Computed values

With r2SCAN+rVV10 with HSE06 band edges, we obtain for PtAs2(110) (Pa-3) on GeTe(110) (Fm-3m), fit 2 a conduction offset (film less substrate) of -0.239 eV.
Calculations on Fd-3m C(111) on P-3m1 CaCd2P2(0001) with r2SCAN+rVV10 with HSE06 band edges yield a conduction offset (film less substrate) of 3.63 eV.
With r2SCAN+rVV10 with HSE06 band edges, we obtain for MgTa2O6(100) (P42/mnm) on SiO2(101) (I-42d) a conduction offset (film less substrate) of -2.43 eV.
With r2SCAN+rVV10 with HSE06 band edges, we obtain for Pa-3 PtAs2(110) on P63/mmc WSe2(0001) a conduction offset (film less substrate) of -0.676 eV.
With r2SCAN+rVV10 with HSE06 band edges, we obtain for Fddd BaAu2P4(001) on Fm-3m TmN(100) (remark: 4f levels left out) a conduction offset (film less substrate) of 0.182 eV.